First-principles data

compound	symmetry	case	functional	remark	result
wurtzite aluminum nitride	P6_3mc	platinum substitutional on aluminum (Pt_{Al}), neutral defect with 3 unpaired electrons	HSE06 (partly with r2SCAN force constants) + T-matrix	not checked against measurements; leaves out scattering by the defect's spin or reorientation	lowest resonant phonon-scattering frequency, sharp or broad, from the scattering phase shifts 2.4 THz
NiCp(NO) adsorbed on Ni/Si-terminated NiSi(111) precovered with 2.6 Si per nm²	-	1.16 nm² cell	rev-vdW-DF2	an adsorbed state may be short-lived	internal Ni-N bond length of the adsorbate 1.98 angstrom; internal N-O bond length of the adsorbate 1.46 angstrom
a shorted capacitor of wurtzite Al0.67Sc0.33N (0001) between Mo(110) electrodes	-	8 cation planes thick, ordered alloy with zigzag chains of the rarer cation, bcc Mo strained to fit the film, single domain, with Ga in place of all the outermost cations at its top interface, polarized away from the top interface	RPBE on r2SCAN+rVV10 geometries	the same calculation in HSE06 missed its lab check; an interface reacted	electron Schottky barrier height with polarization pointing away from the interface 0.53 eV; Schottky barrier for electrons ΦBn (P toward the contact) 1.33 eV; p-type SBH (polarization away from the interface) 2.57 eV; hole barrier Φh at the interface with positive bound polarization charge 1.78 eV
glassy Sc2O3	-	one He atom, solute at rest in its lowest-energy site in one amorphous cell, centred 2.08 Å from the nearest atom of the solute-free host, minimum solute–host separation r(He–O) = 2.51 Å	r2SCAN+rVV10	a learned potential made the glass; bonds of the glass change	q_Bader(He) -0.04 e; maximum displacement magnitude among the glass matrix atoms 0.98 angstrom; glass strain energy 0.10 eV; host distortion energy retained after the gas is removed 0.08 eV
cleavage of the Si–Si bond in the Si cluster model SiH(SiH3)2-SiH3 by aqueous F⁻	-	extra explicit waters: 4, etchant: 1 M, mechanism: associative	LC-ωPBE-D3(BJ)/SMD//B3LYP-D4	this method missed its lab check	ΔGPC relative to isolated reactants (T = 25 °C) -4.8 kJ/mol
amorphous SiO2 with 4.1×10¹⁴ OH/cm²	-	reaction O-H* + O-ZnCl* → (O)2Zn* + HCl (later ligand exchange; following O-H* + ZnCl2 → O-ZnCl* + HCl; the grafted Zn is bonded to one O and one OH of the surface), lateral cell area of 1.45 nm²	ωB97M-V//r2SCAN+rVV10	not checked against measurements; may be largely strain; one patch of a glass that a learned potential made	ΔE to the non-interacting products (reaction energy) 1.88 eV; reaction energy ΔE before by-product desorption, products adsorbed 1.40 eV; desorption energy E_des (gaseous product) 0.48 eV
adsorbed ClF3 on bare Pd(111)	-	coverage 0.95 per nm², reacted: split into Cl (on Pd) and 3 × F (on Pd), 3 Cl-F bonds opened	r2SCAN+rVV10	-	ΔEc,nl on adsorption (nonlocal dispersion term) -0.44 eV
tantalum nitride	P-62m	cobalt substitutional on nitrogen (Co_{N})	optB86b-vdW on r2SCAN geometries	not checked against measurements; may not be converged with the cell's size	solution energy of Co relative to bulk Co and N2 6.29 eV
initially bare α-Al2O3(1-102), after replacing 8.2 O per nm² by S	-	A = 1.22 nm² per surface cell	r2SCAN+rVV10	a rebuilt layer, which a real surface needn't reach	vacuum-referenced VBM of the slab's upper half -6.89 eV; vacuum-referenced CBM projected on the upper half of the slab -3.52 eV
Fe at the Mo(110)/β-Si3N4(0001) coincidence interface	-	minimum-energy site, areal solute density 1/1.05 nm⁻², commensurate 15:2 surface cells, θ = 19.5°, ε(Si3N4) = 3.6%, 1.5%	r2SCAN meta-GGA	an idealized interface, with no sites tried inside the Si3N4	shortest Fe-Si distance from the solute 2.35 angstrom; shortest Fe-Mo distance from the solute 2.51 angstrom; shortest Fe-N distance from the solute 3.18 angstrom; Bader charge of the iron solute -0.23 e; local magnetic moment of the Fe solute from Hirshfeld analysis 2.28 μ_B; Voronoi polyhedral volume of the Fe solute atom 14.8 Å3
Si-site vacancy near SiO2 on Si(001), model #3	-	on the Si side, 0.5 Å from interface 1, site with 4 Si nearest neighbors, Fermi level at the Si valence band maximum, Si reservoir	r2SCAN meta-GGA	one site in one model; includes a wider rearrangement of the stack; not checked against measurements	defect formation energy E_f for q = 0 0.71 eV
V_O–H complex near the a-HfO2/a-SiO2 interface	-	1.5 Å from interface 1 on the amorphous SiO2 side	HSE06 hybrid DFT	one site in one model; the passivant doesn't stay bonded at the defect; its depth differs with its charge; not checked against measurements	Eb(H) referenced to H interstitial 4.0 Å inside a-SiO2, bound > 0, EF = EV of a-HfO2 0.17 eV
a-InGaZnO (In:Ga:Zn = 3:2:1)	-	O atom (bonded to 2 In, 1 Ga and 1 Zn; 2.88 Å from the defect) at an O vacancy with one H 2.3 Å away (charge -1; as H on metal; the missing O was bonded to 2 In and 2 Ga; the metals nearest to the vacant site are In at 1.8 Å, Ga at 2.2 Å, In at 2.4 Å, Ga at 2.4 Å and In at 2.8 Å)	r2SCAN meta-GGA	not checked against measurements; a learned potential made the glass; metals trap two of the electrons, and in HSE06 such forms are almost never as stable as charge +1; without the cell's charged background, about 0.2 eV higher per unit of positive charge; with the core hole its sign may differ	initial-state O 1s binding energy relative to the average for oxygen in the defect-free film -0.03 eV; initial-state oxygen 1s core-electron binding energy minus that of the same atom without the defect 0.36 eV
monoclinic hafnium oxide	-	pair made of a scandium substitutional on hafnium and an indium substitutional on hafnium (Sc_{Hf}–In_{Hf}), q = -1, S = 1/2, approximately C1 symmetry	r2SCAN on HSE06 geometries	a lower, rearranged state exists	net unpaired spin on all hafnium atoms combined -0.02 electrons; net unpaired spin on all indium atoms combined 0.00 electrons; net unpaired spin on all oxygen atoms combined 1.03 electrons; net unpaired spin on all scandium atoms combined -0.01 electrons
niobium carbide	Fm-3m	under (110)[1-10] shear, all other stress components relaxed	DFT (PBEsol)	the same calculation in r2SCAN missed its lab check; in r2SCAN an instability sets in before the peak	ideal shear strength (ISS) taken as the first peak in true stress 38.9 GPa
wurtzite zinc oxide	-	pair made of a zinc vacancy defect and a silver substitutional on zinc (Vac_{Zn}–Ag_{Zn}), lowest-energy configuration for each charge state	DD-r2SCAN	not checked against measurements	defect relaxation volume in charge state -2 at EF = E_VBM 5.3 Å3; relaxation volume (charge state -2, electron reservoir at the CBM) 0.3 Å3; dE_f/dε_∥ ((001) biaxial strain, tension positive, charge state -2, EF = E_VBM) -65 meV/%; lowest slope of formation energy vs. tensile strain among defect orientations, uniaxial stress along [100], charge -2, Fermi level at the valence band maximum -23 meV/%; max ∂E_form/∂ε for [100] uniaxial stress, tension positive, maximum taken over orientations, charge state q = -2, εF = VBM -15 meV/%
polar orthorhombic (Pca21) ZrO2 with Nd on 6.25% of the cation sites and compensating vacancies on 1.56% of the O sites	-	(111) layer biaxially strained by +2%, one Zr30Nd2O63 quasirandom cell, no configurational averaging	r2SCAN+rVV10	not checked against measurements	mean static k value at fixed strain 30.1; εzz^S (static, z along the film normal) 28.9; ε∞ (mean) 4.99; static k value along the long a-axis at fixed strain 23.0; b-axis static k value at fixed strain 30.6; εcc(0) at fixed strain, c being the polar axis 36.7
Hf(N(CH3)2)Cp(NH) adsorbed on Hf/N-terminated HfN(100)	-	-	RPBE//rev-vdW-DF2	the same calculation in rev-vdW-DF2 missed its lab check	reaction energy to form it from solid hafnium and gaseous CH4, NH3 and H2 5.87 eV
AlP:Zn (F-43m, N_Zn = 7.6×10²⁰ cm⁻³, 3.12% of Al sites)	-	neutral dopants on a regular lattice, r2SCAN cell of the dopant-free crystal, SOC off	r2SCAN meta-GGA	the same calculation in HSE06 missed its lab check	free-hole optical mass m_opt 0.655 m0; unscreened free-carrier plasma energy 1.26 eV
Cl-covered Ge(001)-2×1	-	reaction Si2H6(g) + Cl* → SiH3* + SiH3Cl(g) (exchange with a surface group; the two bonds swap partners) at a surface Ge atom, 2.56 nm² cell	transition-state theory on r2SCAN+rVV10	not checked against measurements	log10 of the gas-surface reaction rate in s⁻¹ per free site at a reactant gas pressure of 1 Torr and 300 °C -13.5; log10 of the gas-surface reaction rate in s⁻¹ per free site at a reactant gas pressure of 1 Torr and 400 °C -11.2; log10 of the gas-surface reaction rate in s⁻¹ per free site at a reactant gas pressure of 1 Torr and 500 °C -9.5; base-10 logarithm of the rate constant (s⁻¹) at 300 °C, with the adsorbed state as the initial state -5.1; base-10 logarithm of the rate constant (s⁻¹) at 400 °C, with the adsorbed state as the initial state -2.7
an O vacancy near the interface of amorphous SiO2 on monolayer MoS2	-	7.3 Å into the amorphous SiO2 from interface 2, at a site bonded to 2 Si	r2SCAN+rVV10	one site in one model; one charge is only metastable; the same calculation in HSE06 missed its lab check	(+1/0) charge transition level above the VBM of monolayer MoS2 -1.27 eV
TiSi	Pnma	Ga migration by the vacancy mechanism, on Si's site, paired with a vacancy of Si, axes b < c < a	RPBE on r2SCAN geometries	not checked against measurements	Eb(solute–vacancy), with Eb > 0 for attraction -0.02 eV
bilayer of α-In2Se3-type In2S3 (fourfold side down) on α-In2Se3-type In2S3 (fourfold side up) midway between AcBbA BcCaB and AcBbA CaAbC stacking	-	4 GPa pressure applied perpendicular to the layers, first letter is the lowest site, anion sites in capitals	rev-vdW-DF2	not checked against measurements; a layer's own planes slip at some shifts, so it may keep its form only by symmetry	energy (enthalpy) relative to AcBbA BcCaB stacking 62.45 meV per unit cell; vertical distance between the nearest atomic planes of adjacent layers 2.638 angstrom
reaction Rh(C2H4)2(acac)* → Rh(CH3C(O)CHC(CH2)O)(C2H4)2* + H* on Rh(111) precovered with 11.4 Al per nm²	-	1.57 nm² cell, acac: acetylacetonate	rev-vdW-DF2	this method missed its lab check on clean surfaces' barriers; the layer has a lower arrangement that the search missed; the barrier may be far too high, as the path may not begin at the reactant's lowest pose; the surface itself rearranges; the search may have missed a lower arrangement of the layer	TS energy vs. gas-phase reactant -2.65 eV